r2SCAN gives ErPdSb [F-43m, No. 216] a static relative permittivity of 18. r2SCAN predicts that InAlN2 [Pmc21, No. 26] has a static relative permittivity of 10. r2SCAN gives YBi(PO4)2 [I-4m2] a static relative permittivity of 14. r2SCAN and r2SCAN+rVV10 predicts that BaGaAlSe4 [P4/nbm, No. 125] has a static relative permittivity of 9.